Calculated properties

Crystal & Space group & Theory & Mean atomic volume [Å³/atom] \\
\hline
PSeCl9 & Ima2 & r2SCAN+D4 & 26.4 \\